compound & case & method & remark & effective coordination number in cation layer 7 (counted from the polarization's positive face) & effective coordination number in cation layer 8 (counted from the polarization's positive face) & effective coordination number in cation layer 9 (counted from the polarization's positive face) & effective coordination number in cation layer 10 (counted from the polarization's positive face) & effective coordination number in cation layer 11 (counted from the polarization's positive face) & effective coordination number in cation layer 12 (counted from the polarization's positive face) \\
\hline
Pca2_1 Hf$_{0.5}$Zr$_{0.5}$O$_2$ (011) slab in vacuum (16 cation layers) & c-axis polarization, alternating hafnium and zirconium planes, uncovered surfaces & r2SCAN+rVV10 & not checked against measurements; it may have no barrier to the lower form; only metastable & 6.5 & 6.5 & 6.5 & 6.5 & 6.5 & 6.5 \\